formula & space group & case & method & remark & unpaired electrons (charge 0) & unpaired electrons (charge -1) & unpaired electrons (charge -2) \\
\hline
cubic Ba$_2$SrSeO$_6$ & #225 & O interstitial (O$_{i}$) & r²SCAN with HSE06 band edges & further charges may be stable & 0.00 & 1 & 0.00 \\